Relaxed structures from a DFT study of vanadium (V, which isn't a vacancy) on Zn's site in ZnO (P63mc)

They can include metastable forms and reference structures, such as a clean host or a free molecule. Learned potentials proposed many of the starting structures, and made any amorphous part.

A periodic cell (O150VZn149, charge +3), relaxed in DD-r2SCAN (23.1% exact exchange):
300
Lattice="16.1289 0 0 -8.0644 13.968 0 0 0 15.5288" pbc="T T T"
Zn 0.011 1.867 0.006
Zn 6.439 1.867 0.006
Zn 9.666 1.869 0.05
Zn 12.914 1.869 0.05
Zn -1.604 4.664 0.006
Zn 8.054 4.664 0.006
Zn 11.29 4.668 0.019
Zn 1.61 10.231 0.006
Zn 4.84 10.231 0.006
Zn -0.011 13.031 0.019
Zn 3.225 13.024 0.05
Zn 6.461 13.031 0.019
O 0.004 1.864 1.98
O 3.225 1.865 1.961
O 6.446 1.864 1.98
O 9.668 1.867 2.036
O 12.911 1.867 2.036
O -1.609 4.659 1.98
O 1.614 4.657 1.958
O 4.836 4.657 1.958
O 8.06 4.659 1.98
O 11.29 4.66 1.996
O 0.002 7.448 1.961
O 3.225 7.447 1.958
O 6.449 7.448 1.961
O -3.224 7.45 1.963
O 9.675 7.45 1.963
O -4.839 10.243 1.955
O -1.613 10.241 1.963
O 1.611 10.238 1.98
O 4.839 10.238 1.98
O 8.064 10.241 1.963
O -6.45 13.038 1.963
O -3.228 13.038 1.963
O -0.004 13.035 1.996
O 3.225 13.027 2.036
O 6.454 13.035 1.996
Zn 1.624 0.928 2.576
Zn 4.826 0.928 2.576
Zn 8.032 0.923 2.586
Zn 11.29 0.931 2.558
Zn 14.547 0.923 2.586
Zn 0.012 3.732 2.577
Zn 3.225 3.727 2.571
Zn 6.438 3.732 2.577
Zn 9.668 3.756 2.586
Zn 12.912 3.756 2.586
Zn -1.61 6.53 2.576
Zn 1.615 6.517 2.571
Zn 4.836 6.517 2.571
Zn 8.06 6.53 2.576
Zn 11.29 6.541 2.577
Zn -3.231 9.314 2.571
Zn -0.009 9.303 2.576
Zn 3.225 9.297 2.577
Zn 6.459 9.303 2.576
Zn 9.681 9.314 2.571
Zn -4.839 12.101 2.571
Zn -1.633 12.094 2.577
Zn 1.59 12.082 2.586
Zn 4.861 12.082 2.586
Zn 8.083 12.094 2.577
O 3.225 3.725 4.545
O 1.613 6.518 4.545
O 4.838 6.518 4.545
O -3.229 9.313 4.546
O 9.679 9.313 4.546
O -4.839 12.103 4.546
O 1.613 0.929 4.553
O 4.837 0.929 4.553
O 8.06 0.928 4.593
O 11.29 0.931 4.601
O 14.519 0.928 4.593
O 0.001 3.726 4.554
O 6.449 3.726 4.554
O 9.677 3.729 4.593
O 12.902 3.729 4.593
O -1.615 6.52 4.553
O 8.065 6.52 4.553
O 11.29 6.527 4.554
O -0.003 9.312 4.553
O 3.225 9.31 4.554
O 6.453 9.312 4.553
O -1.621 12.101 4.554
O 1.608 12.104 4.593
O 4.842 12.104 4.593
O 8.071 12.101 4.555
Zn 9.657 1.874 5.015
Zn 12.923 1.874 5.015
Zn 3.225 13.014 5.015
Zn 0.027 1.875 5.158
Zn 3.225 1.868 5.154
Zn 6.423 1.875 5.158
Zn -1.588 4.674 5.158
Zn 1.621 4.661 5.159
Zn 4.829 4.661 5.159
Zn 8.039 4.674 5.158
Zn 11.29 4.69 5.157
Zn 0.004 7.447 5.154
Zn 3.225 7.439 5.159
Zn 6.446 7.447 5.154
Zn -3.223 7.46 5.158
Zn 9.673 7.46 5.158
Zn -4.839 10.243 5.159
Zn -1.621 10.235 5.158
Zn 1.609 10.213 5.158
Zn 4.841 10.213 5.158
Zn 8.071 10.235 5.158
Zn -6.441 13.035 5.158
Zn -3.238 13.035 5.158
Zn -0.03 13.02 5.157
Zn 6.48 13.02 5.157
O -0.02 1.871 7.14
O 3.225 1.871 7.13
O 6.47 1.871 7.14
O -1.615 4.635 7.14
O 8.066 4.635 7.14
O 11.29 4.647 7.142
O 1.611 4.655 7.134
O 4.839 4.655 7.134
O -3.22 7.442 7.134
O 0.007 7.445 7.13
O 6.443 7.445 7.13
O 9.67 7.442 7.134
O 3.225 7.451 7.134
O -4.839 10.243 7.133
O -1.604 10.241 7.134
O 8.054 10.241 7.134
O 1.63 10.255 7.14
O 4.821 10.255 7.14
O -6.455 13.046 7.134
O -3.223 13.046 7.134
O 0.007 13.041 7.142
O 6.443 13.041 7.142
O 9.882 1.744 7.242
O 12.698 1.744 7.242
O 3.225 13.273 7.242
Zn 1.63 0.936 7.75
Zn 4.82 0.936 7.75
Zn -1.6 6.531 7.75
Zn 8.051 6.531 7.75
Zn -3.227 9.312 7.748
Zn -0.005 9.294 7.75
Zn 6.456 9.294 7.75
Zn 9.678 9.312 7.748
Zn -4.839 12.105 7.748
Zn 7.944 0.869 7.806
V 11.29 0.931 7.782
Zn 14.636 0.869 7.806
Zn 0.02 3.737 7.77
Zn 3.225 3.732 7.755
Zn 6.43 3.737 7.77
Zn 9.671 3.86 7.806
Zn 12.909 3.86 7.806
Zn 1.619 6.515 7.755
Zn 4.832 6.515 7.755
Zn 11.29 6.559 7.756
Zn 3.225 9.288 7.77
Zn 1.498 12.033 7.806
Zn 4.952 12.033 7.806
Zn -1.648 12.085 7.756
Zn 8.099 12.085 7.756
O 11.29 0.931 9.494
O 1.606 0.929 9.717
O 4.844 0.93 9.717
O 8.079 0.926 9.733
O 14.5 0.926 9.733
O -0.012 3.718 9.733
O 3.225 3.722 9.723
O 6.462 3.718 9.733
O 9.689 3.714 9.733
O 12.891 3.714 9.733
O -1.618 6.514 9.717
O 1.61 6.52 9.723
O 4.84 6.52 9.723
O 8.068 6.514 9.717
O 11.29 6.506 9.72
O -3.225 9.311 9.716
O 0.001 9.318 9.717
O 3.225 9.325 9.733
O 6.449 9.318 9.717
O 9.676 9.311 9.716
O -4.839 12.107 9.716
O -1.603 12.112 9.72
O 1.616 12.122 9.733
O 4.834 12.121 9.733
O 8.053 12.112 9.72
Zn 3.225 1.861 10.344
Zn 1.617 4.659 10.348
Zn 4.833 4.659 10.348
Zn 3.225 7.444 10.348
Zn -3.227 7.457 10.347
Zn -0.002 7.45 10.344
Zn 6.452 7.45 10.344
Zn 9.677 7.457 10.347
Zn -4.839 10.243 10.34
Zn -1.62 10.24 10.347
Zn 8.07 10.24 10.347
Zn -6.446 13.033 10.347
Zn -3.232 13.033 10.347
Zn 0.03 1.868 10.371
Zn 6.421 1.868 10.371
Zn 9.557 1.932 10.435
Zn 13.023 1.932 10.435
Zn -1.593 4.679 10.371
Zn 8.043 4.679 10.371
Zn 11.29 4.682 10.397
Zn 1.602 10.214 10.371
Zn 4.848 10.214 10.371
Zn 3.225 12.898 10.435
Zn -0.023 13.024 10.397
Zn 6.474 13.024 10.397
O -0.016 1.858 12.326
O 3.225 1.86 12.309
O 6.466 1.858 12.326
O 9.695 1.852 12.338
O 12.884 1.852 12.338
O -1.625 4.645 12.326
O 8.076 4.645 12.326
O 11.29 4.645 12.343
O 1.608 4.653 12.312
O 4.843 4.653 12.312
O -3.227 7.444 12.311
O 9.678 7.444 12.311
O -0.003 7.451 12.309
O 3.225 7.455 12.312
O 6.453 7.451 12.309
O -4.839 10.243 12.306
O -1.609 10.247 12.311
O 8.06 10.247 12.311
O 1.616 10.259 12.326
O 4.834 10.259 12.326
O -6.457 13.039 12.311
O -3.221 13.039 12.311
O 0.009 13.042 12.343
O 6.441 13.042 12.343
O 3.225 13.058 12.338
Zn 1.616 0.93 12.94
Zn 4.834 0.93 12.94
Zn 0.004 3.727 12.948
Zn 3.225 3.725 12.931
Zn 6.447 3.727 12.948
Zn -1.613 6.523 12.94
Zn 1.612 6.518 12.931
Zn 4.838 6.518 12.931
Zn 8.063 6.523 12.94
Zn 11.29 6.529 12.949
Zn -3.227 9.313 12.929
Zn -0.004 9.309 12.94
Zn 3.225 9.307 12.948
Zn 6.454 9.309 12.94
Zn 9.678 9.313 12.929
Zn -4.839 12.104 12.929
Zn -1.623 12.1 12.949
Zn 8.073 12.1 12.949
Zn 8.054 0.926 12.987
Zn 11.29 0.931 13.023
Zn 14.525 0.926 12.987
Zn 9.676 3.736 12.987
Zn 12.903 3.736 12.987
Zn 1.603 12.1 12.987
Zn 4.847 12.1 12.987
O 1.61 0.931 14.906
O 4.841 0.931 14.906
O 8.071 0.933 14.944
O 14.508 0.933 14.944
O -0.004 3.723 14.913
O 3.225 3.724 14.898
O 6.454 3.723 14.913
O 9.679 3.718 14.944
O 12.901 3.718 14.944
O -1.615 6.516 14.906
O 1.611 6.519 14.898
O 4.839 6.519 14.898
O 8.065 6.516 14.906
O 11.29 6.515 14.914
O -3.226 9.312 14.897
O 0.001 9.314 14.906
O 3.225 9.315 14.913
O 6.449 9.314 14.906
O 9.676 9.312 14.897
O -4.839 12.106 14.897
O -1.61 12.107 14.914
O 1.617 12.111 14.944
O 4.833 12.111 14.944
O 8.061 12.107 14.914
O 11.29 0.931 14.978
Zn 3.225 1.865 15.518
Zn 1.617 4.659 15.516
Zn 4.833 4.659 15.516
Zn 0.001 7.448 15.518
Zn 3.225 7.444 15.516
Zn 6.449 7.448 15.518
Zn -3.224 7.455 15.52
Zn 9.675 7.455 15.52
Zn -4.839 10.243 15.512
Zn -1.617 10.239 15.52
Zn 8.067 10.239 15.52
Zn -6.447 13.036 15.52
Zn -3.232 13.036 15.52

A periodic cell (O150VZn149, charge +2, net moment 1 μB), relaxed in DD-r2SCAN (23.1% exact exchange):
300
Lattice="16.1289 0 0 -8.0644 13.968 0 0 0 15.5288" pbc="T T T"
Zn -0.004 1.866 0
Zn 3.225 1.868 0.009
Zn 6.455 1.866 0
Zn -3.225 7.443 0.004
Zn 9.675 7.443 0.004
Zn -4.839 10.235 0.039
Zn -1.609 10.241 0.013
Zn 8.059 10.241 0.013
Zn -6.458 13.04 0.038
Zn -3.221 13.04 0.038
Zn 0.005 13.038 0.002
Zn 6.445 13.038 0.002
O -0.001 1.863 1.975
O 3.225 1.864 1.985
O 6.451 1.863 1.975
O 9.677 1.863 1.961
O 12.902 1.863 1.961
O -1.614 4.655 1.963
O 1.611 4.658 1.964
O 4.839 4.658 1.964
O 8.065 4.655 1.963
O 11.29 4.654 1.962
O -3.226 7.448 1.978
O -0.001 7.449 1.965
O 6.451 7.449 1.965
O 9.676 7.448 1.978
O 3.225 7.451 1.959
O -4.839 10.239 2.021
O -1.614 10.243 1.989
O 1.613 10.245 1.964
O 4.837 10.245 1.964
O 8.064 10.243 1.99
O -6.453 13.038 2.018
O -3.226 13.038 2.018
O 0 13.037 1.976
O 3.225 13.038 1.962
O 6.451 13.037 1.976
Zn 8.071 0.937 2.577
Zn 11.29 0.933 2.574
Zn 14.508 0.937 2.577
Zn 1.608 0.95 2.589
Zn 4.843 0.95 2.589
Zn -0.002 3.732 2.577
Zn 3.225 3.739 2.577
Zn 6.452 3.732 2.577
Zn 9.678 3.724 2.574
Zn 12.902 3.724 2.574
Zn -1.607 6.512 2.578
Zn 1.615 6.521 2.575
Zn 4.835 6.521 2.575
Zn 8.058 6.512 2.578
Zn 11.29 6.508 2.579
Zn -3.213 9.297 2.592
Zn 0.011 9.306 2.578
Zn 3.225 9.31 2.574
Zn 6.439 9.306 2.578
Zn 9.663 9.297 2.592
Zn -4.839 12.104 2.59
Zn -1.596 12.102 2.59
Zn 1.619 12.105 2.577
Zn 4.831 12.105 2.577
Zn 8.046 12.102 2.59
O 11.29 0.932 4.548
O 9.676 3.725 4.549
O 12.903 3.725 4.549
O 1.614 6.521 4.549
O 4.837 6.521 4.549
O 3.225 9.312 4.548
O 1.614 0.934 4.582
O 4.837 0.934 4.582
O 8.064 0.934 4.553
O 14.515 0.934 4.553
O 0.001 3.727 4.553
O 3.225 3.732 4.553
O 6.449 3.727 4.553
O -1.611 6.518 4.554
O 8.061 6.518 4.554
O 11.29 6.516 4.555
O -3.227 9.31 4.59
O 0.003 9.311 4.555
O 6.447 9.311 4.555
O 9.677 9.31 4.59
O -4.839 12.099 4.613
O -1.614 12.106 4.584
O 1.613 12.106 4.553
O 4.838 12.106 4.553
O 8.064 12.106 4.584
Zn -4.839 10.218 5.092
Zn -6.469 13.05 5.094
Zn -3.209 13.05 5.094
Zn -0.017 1.877 5.162
Zn 3.225 1.889 5.164
Zn 6.467 1.877 5.162
Zn 9.682 1.866 5.162
Zn 12.897 1.866 5.162
Zn 11.29 4.647 5.163
Zn -1.616 4.654 5.161
Zn 1.61 4.665 5.163
Zn 4.84 4.665 5.163
Zn 8.066 4.654 5.161
Zn -3.223 7.424 5.164
Zn 0.005 7.445 5.164
Zn 6.446 7.445 5.164
Zn 9.674 7.424 5.164
Zn 3.225 7.452 5.164
Zn -1.593 10.233 5.163
Zn 1.62 10.243 5.163
Zn 4.831 10.243 5.163
Zn 8.043 10.233 5.163
Zn 0.019 13.048 5.16
Zn 3.225 13.041 5.161
Zn 6.431 13.048 5.16
O 0.006 1.846 7.141
O 6.445 1.846 7.141
O 3.225 1.862 7.144
O 9.675 1.862 7.136
O 12.904 1.862 7.136
O -1.617 4.653 7.136
O 1.608 4.655 7.137
O 4.843 4.655 7.137
O 8.067 4.653 7.136
O 11.29 4.655 7.137
O -3.239 7.459 7.143
O -0.01 7.454 7.138
O 3.225 7.454 7.137
O 6.46 7.454 7.138
O 9.69 7.459 7.143
O -1.627 10.255 7.144
O 1.608 10.253 7.137
O 4.843 10.253 7.137
O 8.077 10.255 7.144
O -0.024 13.045 7.139
O 3.225 13.042 7.135
O 6.474 13.045 7.139
O -4.839 10.382 7.241
O -6.299 12.986 7.191
O -3.379 12.986 7.191
V -4.839 12.095 7.746
Zn 8.076 0.943 7.767
Zn 11.29 0.936 7.757
Zn 14.503 0.943 7.767
Zn 1.611 1.01 7.788
Zn 4.839 1.01 7.788
Zn -0.006 3.732 7.754
Zn 6.456 3.732 7.754
Zn 9.68 3.722 7.758
Zn 12.899 3.722 7.758
Zn 3.225 3.753 7.758
Zn -1.61 6.507 7.755
Zn 1.612 6.523 7.752
Zn 4.839 6.523 7.752
Zn 8.06 6.507 7.755
Zn 11.29 6.499 7.77
Zn -3.157 9.263 7.791
Zn 0.016 9.306 7.757
Zn 3.225 9.316 7.752
Zn 6.434 9.306 7.757
Zn 9.607 9.263 7.791
Zn -1.554 12.08 7.78
Zn 1.618 12.112 7.753
Zn 4.832 12.112 7.753
Zn 8.004 12.08 7.78
O -4.839 12.084 9.554
O 1.625 0.915 9.733
O 4.825 0.915 9.733
O 8.054 0.927 9.732
O 11.29 0.93 9.726
O 14.525 0.927 9.732
O 0.004 3.717 9.723
O 3.225 3.718 9.725
O 6.446 3.717 9.723
O 9.675 3.724 9.726
O 12.904 3.724 9.726
O -1.615 6.521 9.723
O 1.611 6.519 9.722
O 4.839 6.519 9.722
O 8.065 6.521 9.723
O 11.29 6.525 9.735
O -3.229 9.32 9.735
O -0.008 9.317 9.724
O 3.225 9.315 9.721
O 6.458 9.317 9.724
O 9.679 9.32 9.735
O -1.632 12.103 9.723
O 1.604 12.107 9.721
O 4.846 12.107 9.721
O 8.082 12.103 9.723
Zn 9.678 1.862 10.348
Zn 12.901 1.862 10.348
Zn -1.611 4.654 10.346
Zn 1.612 4.661 10.347
Zn 4.838 4.661 10.347
Zn 8.061 4.654 10.346
Zn 11.29 4.65 10.35
Zn 0.003 7.449 10.347
Zn 6.447 7.449 10.347
Zn 3.225 7.451 10.342
Zn 1.615 10.243 10.346
Zn 4.835 10.243 10.346
Zn 3.225 13.036 10.344
Zn -0.006 1.87 10.362
Zn 3.225 1.88 10.378
Zn 6.456 1.87 10.362
Zn -3.22 7.431 10.366
Zn 9.671 7.431 10.366
Zn -4.839 10.165 10.4
Zn -1.599 10.236 10.377
Zn 8.049 10.236 10.377
Zn 0.009 13.039 10.36
Zn 6.441 13.039 10.36
Zn -6.499 13.06 10.39
Zn -3.179 13.06 10.39
O 0.009 1.853 12.323
O 3.225 1.854 12.333
O 6.441 1.853 12.323
O 9.673 1.859 12.315
O 12.906 1.859 12.315
O -1.611 4.656 12.313
O 1.613 4.653 12.314
O 4.837 4.653 12.314
O 8.061 4.656 12.313
O 11.29 4.658 12.316
O -3.229 7.459 12.326
O -0.004 7.453 12.314
O 3.225 7.451 12.31
O 6.454 7.453 12.314
O 9.679 7.459 12.326
O -1.622 10.248 12.332
O 1.608 10.245 12.313
O 4.842 10.245 12.313
O 8.072 10.248 12.332
O -4.839 10.259 12.326
O -6.433 13.024 12.32
O -3.245 13.024 12.32
O -0.014 13.032 12.321
O 3.225 13.034 12.311
O 6.464 13.032 12.321
Zn 8.065 0.931 12.943
Zn 11.29 0.93 12.932
Zn 14.514 0.931 12.943
Zn 0 3.725 12.938
Zn 3.225 3.73 12.943
Zn 6.45 3.725 12.938
Zn 9.676 3.724 12.933
Zn 12.903 3.724 12.933
Zn -1.611 6.516 12.939
Zn 1.613 6.519 12.931
Zn 4.837 6.519 12.931
Zn 8.061 6.516 12.939
Zn 11.29 6.514 12.946
Zn 0.004 9.31 12.944
Zn 3.225 9.312 12.93
Zn 6.447 9.31 12.944
Zn 1.613 12.106 12.937
Zn 4.837 12.106 12.937
Zn 1.613 0.931 12.964
Zn 4.837 0.931 12.964
Zn -3.222 9.309 12.969
Zn 9.672 9.309 12.969
Zn -4.839 12.103 13.002
Zn -1.613 12.104 12.966
Zn 8.063 12.104 12.966
O 1.615 0.922 14.928
O 4.836 0.922 14.928
O 8.061 0.929 14.91
O 11.29 0.93 14.901
O 14.518 0.929 14.91
O 0.001 3.722 14.906
O 3.225 3.721 14.911
O 6.45 3.722 14.906
O 9.676 3.725 14.902
O 12.903 3.725 14.902
O -1.615 6.52 14.908
O 1.612 6.519 14.9
O 4.839 6.519 14.9
O 8.065 6.52 14.908
O 11.29 6.521 14.914
O -3.232 9.316 14.932
O -0.005 9.315 14.912
O 3.225 9.314 14.9
O 6.455 9.315 14.912
O 9.682 9.317 14.932
O -1.622 12.107 14.93
O 1.609 12.107 14.905
O 4.841 12.107 14.905
O 8.072 12.107 14.93
O -4.839 12.104 14.958
Zn 9.679 1.863 15.518
Zn 12.9 1.863 15.518
Zn -1.614 4.655 15.52
Zn 1.611 4.66 15.52
Zn 4.839 4.66 15.52
Zn 8.064 4.655 15.52
Zn 11.29 4.652 15.519
Zn 0.002 7.447 15.521
Zn 6.449 7.447 15.521
Zn 3.225 7.45 15.515
Zn 1.615 10.243 15.52
Zn 4.835 10.243 15.52
Zn 3.225 13.038 15.518

A periodic cell (O150VZn149, charge +1, net moment 2 μB), relaxed in DD-r2SCAN (23.1% exact exchange):
300
Lattice="16.1289 0 0 -8.0644 13.968 0 0 0 15.5288" pbc="T T T"
Zn -0.028 1.891 0.007
Zn 3.252 1.891 0.007
Zn 1.612 4.668 0
Zn -4.829 10.205 0.007
Zn -1.604 10.237 0
Zn 4.828 10.238 0
Zn 8.053 10.205 0.007
Zn -3.188 13.046 0.007
Zn 6.413 13.047 0.007
O -6.452 13.037 1.883
O 0.004 1.854 1.966
O 3.221 1.854 1.966
O 6.447 1.86 1.964
O 9.677 1.861 1.962
O 12.906 1.86 1.964
O -1.611 4.653 1.963
O 1.612 4.651 1.968
O 4.836 4.653 1.963
O 8.063 4.657 1.962
O 11.29 4.657 1.962
O -0.001 7.449 1.964
O 3.226 7.449 1.964
O -3.228 7.453 1.963
O 6.452 7.453 1.963
O 9.677 7.454 1.964
O -1.618 10.246 1.968
O 1.612 10.244 1.964
O 4.842 10.246 1.968
O -4.845 10.251 1.966
O 8.069 10.251 1.966
O -3.236 13.037 1.966
O -0.005 13.036 1.963
O 3.229 13.036 1.963
O 6.46 13.037 1.966
Zn 4.844 0.935 2.598
Zn 8.065 0.932 2.583
Zn 11.288 0.932 2.583
Zn 14.509 0.935 2.598
Zn 1.612 0.952 2.608
Zn -0.002 3.729 2.591
Zn 3.227 3.729 2.591
Zn 6.452 3.726 2.583
Zn 9.677 3.725 2.58
Zn 12.901 3.726 2.583
Zn -1.614 6.518 2.583
Zn 1.612 6.519 2.584
Zn 4.839 6.518 2.583
Zn 8.064 6.517 2.583
Zn 11.289 6.517 2.583
Zn -3.224 9.309 2.591
Zn 0 9.312 2.584
Zn 3.224 9.312 2.584
Zn 6.448 9.309 2.591
Zn 9.677 9.305 2.598
Zn -4.822 12.095 2.608
Zn -1.61 12.105 2.591
Zn 1.612 12.106 2.583
Zn 4.834 12.105 2.591
Zn 8.046 12.095 2.608
O 1.612 0.919 4.557
O 4.833 0.929 4.562
O 8.062 0.931 4.552
O 11.292 0.931 4.552
O 14.52 0.929 4.562
O 0.001 3.718 4.558
O 3.223 3.718 4.558
O 6.449 3.723 4.552
O 9.677 3.725 4.55
O 12.904 3.723 4.552
O -1.615 6.518 4.552
O 1.612 6.516 4.553
O 4.839 6.518 4.552
O 8.064 6.521 4.552
O 11.289 6.521 4.552
O -3.232 9.317 4.558
O -0.003 9.313 4.553
O 3.227 9.313 4.553
O 6.456 9.317 4.558
O 9.677 9.317 4.562
O -4.85 12.112 4.557
O -1.62 12.108 4.558
O 1.612 12.107 4.552
O 4.845 12.108 4.558
O 8.074 12.112 4.557
Zn -0.001 1.862 5.188
Zn 3.225 1.862 5.188
Zn 6.452 1.863 5.175
Zn 9.677 1.863 5.169
Zn 12.901 1.863 5.175
Zn -1.614 4.656 5.172
Zn 1.612 4.657 5.175
Zn 4.838 4.656 5.172
Zn 8.064 4.656 5.169
Zn 11.289 4.656 5.169
Zn -3.227 7.449 5.172
Zn -0.001 7.45 5.17
Zn 3.225 7.45 5.17
Zn 6.451 7.449 5.172
Zn 9.677 7.448 5.175
Zn -4.84 10.243 5.188
Zn -1.613 10.243 5.175
Zn 1.612 10.243 5.17
Zn 4.837 10.243 5.175
Zn 8.064 10.243 5.188
Zn -6.452 13.037 5.212
Zn -3.227 13.037 5.188
Zn 0 13.037 5.172
Zn 3.225 13.037 5.172
Zn 6.451 13.037 5.188
O 6.448 1.861 7.145
O 9.677 1.862 7.139
O 12.905 1.861 7.145
O -1.613 4.655 7.142
O 1.612 4.655 7.145
O 4.837 4.655 7.142
O 8.064 4.656 7.139
O 11.29 4.656 7.139
O -0.001 7.45 7.14
O 3.225 7.45 7.14
O -3.227 7.451 7.142
O 6.452 7.451 7.142
O 9.677 7.452 7.145
O -1.615 10.244 7.145
O 1.612 10.244 7.14
O 4.839 10.244 7.145
O -0.002 13.037 7.142
O 3.227 13.037 7.142
O 0.004 1.859 7.156
O 3.221 1.859 7.156
O -4.841 10.249 7.156
O 8.065 10.249 7.156
O -6.452 13.037 7.173
O -3.232 13.035 7.156
O 6.457 13.035 7.156
Zn 1.612 0.934 7.788
Zn 4.84 0.933 7.768
Zn 8.065 0.932 7.757
Zn 11.288 0.932 7.757
Zn 14.513 0.933 7.768
Zn -0.001 3.728 7.762
Zn 3.226 3.728 7.762
Zn 6.452 3.726 7.757
Zn 9.677 3.725 7.755
Zn 12.901 3.726 7.757
Zn -1.613 6.519 7.756
Zn 1.612 6.52 7.756
Zn 4.838 6.519 7.756
Zn 8.064 6.517 7.757
Zn 11.29 6.517 7.757
Zn -3.224 9.31 7.762
Zn 0.001 9.311 7.756
Zn 3.224 9.311 7.756
Zn 6.449 9.31 7.762
Zn 9.677 9.31 7.768
Zn -4.837 12.105 7.788
Zn -1.611 12.105 7.762
Zn 1.612 12.105 7.756
Zn 4.835 12.105 7.762
Zn 8.062 12.105 7.788
O 4.839 0.932 9.742
O 8.064 0.931 9.729
O 11.289 0.931 9.729
O 14.515 0.932 9.742
O -0.001 3.725 9.735
O 3.225 3.725 9.735
O 6.451 3.725 9.729
O 9.677 3.725 9.727
O 12.902 3.725 9.729
O -1.613 6.519 9.728
O 1.612 6.519 9.728
O 4.837 6.519 9.728
O 8.064 6.518 9.729
O 11.29 6.518 9.729
O -3.226 9.312 9.735
O 0 9.312 9.728
O 3.225 9.312 9.728
O 6.451 9.312 9.735
O 9.677 9.311 9.742
O -1.613 12.106 9.735
O 1.612 12.105 9.728
O 4.838 12.106 9.735
O 1.612 0.929 9.765
O -4.842 12.107 9.765
O 8.066 12.107 9.765
Zn 6.457 1.866 10.345
Zn 9.677 1.864 10.343
Zn 12.896 1.866 10.345
Zn -1.617 4.659 10.343
Zn 1.612 4.661 10.344
Zn 4.841 4.659 10.343
Zn 8.065 4.655 10.343
Zn 11.288 4.655 10.343
Zn -3.226 7.446 10.343
Zn 0 7.45 10.342
Zn 3.225 7.45 10.342
Zn 6.45 7.446 10.343
Zn 9.677 7.442 10.345
Zn -1.609 10.241 10.344
Zn 1.612 10.243 10.342
Zn 4.834 10.241 10.344
Zn 0.003 13.038 10.343
Zn 3.221 13.038 10.343
Zn -0.008 1.87 10.351
Zn 3.233 1.87 10.351
Zn -4.837 10.233 10.351
Zn 8.061 10.233 10.351
Zn -6.452 13.037 10.374
Zn -3.216 13.04 10.351
Zn 6.441 13.04 10.351
O -0.003 1.866 12.334
O 3.228 1.866 12.334
O 6.453 1.864 12.32
O 9.677 1.864 12.316
O 12.9 1.864 12.32
O -1.616 4.657 12.317
O 1.612 4.658 12.318
O 4.84 4.657 12.317
O 8.065 4.656 12.316
O 11.289 4.656 12.316
O -3.227 7.447 12.317
O -0.001 7.449 12.315
O 3.225 7.449 12.315
O 6.451 7.447 12.317
O 9.677 7.447 12.32
O -4.838 10.239 12.334
O -1.612 10.242 12.318
O 1.612 10.244 12.315
O 4.837 10.243 12.318
O 8.062 10.239 12.334
O -3.222 13.038 12.334
O 0.001 13.039 12.317
O 3.223 13.039 12.317
O 6.446 13.038 12.334
O -6.452 13.037 12.379
Zn 4.849 0.938 12.934
Zn 8.068 0.933 12.932
Zn 11.285 0.933 12.932
Zn 14.504 0.938 12.934
Zn 1.612 0.958 12.903
Zn -0.003 3.74 12.93
Zn 3.228 3.74 12.93
Zn 6.454 3.728 12.932
Zn 9.677 3.725 12.932
Zn 12.899 3.728 12.932
Zn -1.612 6.519 12.931
Zn 1.612 6.523 12.931
Zn 4.836 6.519 12.931
Zn 8.063 6.514 12.932
Zn 11.29 6.514 12.932
Zn -3.215 9.302 12.93
Zn 0.003 9.31 12.931
Zn 3.221 9.31 12.931
Zn 6.439 9.302 12.93
Zn 9.677 9.299 12.934
Zn -4.816 12.092 12.903
Zn -1.599 12.101 12.93
Zn 1.612 12.104 12.931
Zn 4.824 12.101 12.93
Zn 8.041 12.092 12.903
O 1.612 0.885 14.931
O 4.83 0.927 14.91
O 8.061 0.928 14.905
O 11.292 0.928 14.905
O 14.524 0.927 14.91
O 0.006 3.723 14.905
O 3.219 3.723 14.905
O 6.447 3.724 14.905
O 9.677 3.725 14.904
O 12.906 3.724 14.905
O -1.612 6.52 14.904
O 1.612 6.52 14.903
O 4.836 6.52 14.904
O 8.062 6.522 14.905
O 11.291 6.522 14.905
O -3.225 9.318 14.905
O 0 9.312 14.903
O 3.224 9.312 14.903
O 6.449 9.318 14.905
O 9.677 9.322 14.91
O -4.879 12.129 14.931
O -1.618 12.101 14.905
O 1.612 12.103 14.904
O 4.843 12.101 14.905
O 8.104 12.129 14.931
Zn 6.458 1.866 15.523
Zn 9.677 1.863 15.52
Zn 12.896 1.866 15.523
Zn -1.615 4.661 15.523
Zn 4.84 4.661 15.523
Zn 8.064 4.656 15.52
Zn 11.289 4.656 15.52
Zn -3.223 7.446 15.523
Zn 6.447 7.446 15.523
Zn 9.677 7.442 15.523
Zn 0.001 7.451 15.523
Zn 3.223 7.451 15.523
Zn 1.612 10.241 15.523
V -6.452 13.037 15.492
Zn 0.005 13.036 15.523
Zn 3.22 13.036 15.523
